First-principles data

Crystal	Case	Functional	Remark	Lower limit of log10 of the uptake rate on oxidized Cu over that on SiOCH at 150 °C	Upper limit of log10 of the uptake rate on oxidized Cu over that on SiOCH at 150 °C
(100)-oriented Cu$_{2}$O carrying 5.6 OH/nm² in bridge sites (simulating copper's native oxide) relative to methyl-capped amorphous SiO$_{2}$ carrying 2.8 Si-CH$_{3}$ and 1.4 residual OH per nm² (simulating SiOCH)	initial uptake of bis(ethylcyclopentadienyl)ruthenium after the inhibitor butylphosphonic acid (100 Pa; a layer with a one-molecule gap in each cell wherever it stays, which leaves SiOCH with none), precursor at 10 Pa	transition-state theory on r2SCAN+rVV10 (no better than guessing on published processes)	this method missed its lab check on sticking probabilities; first steps on ideal surfaces, not a film's selectivity; one patch of a glass that a learned potential made; the limits are for a further step that takes 1 s or no time; the slab may have a lower form; this approach missed its lab check on selectivity; uptake on SiOCH may be too high; uptake on oxidised Cu is rough	-17.8	-13.8